{"compound": "Pb₆S₂TeSe₃", "space_group": "Amm2, orthorhombic", "method": "PBEsol", "remark": "doubtful: the cell and its end members may not have kept one structure", "mixing enthalpy with respect to I4/mmm Pb₃SSe₂ and I4/mmm Pb₃STe₂ [meV/atom]": 13.31}
{"compound": "Pb₃STeSe", "space_group": "Cmcm, orthorhombic", "method": "HSE06", "remark": "doubtful: the cell and its end members may not have kept one structure", "mixing enthalpy with respect to I4/mmm Pb₃SSe₂ and I4/mmm Pb₃STe₂ [meV/atom]": 15.07}